* Fe1 Zn2 in #63: r²SCAN+DMFT at 600 K with a fixed double counting, paramagnetic, with an assumed rate for phonons DMFT resistivity at 600 K 128 μΩ·cm, DMFT Seebeck coefficient at 600 K -14.8 uV/K
* MnCoGe in P63mc: r²SCAN+DMFT at 600 K with a fixed double counting, paramagnetic, with an assumed rate for phonons DMFT resistivity at 600 K 151 μΩ·cm, DMFT Seebeck coefficient at 600 K 19.2 uV/K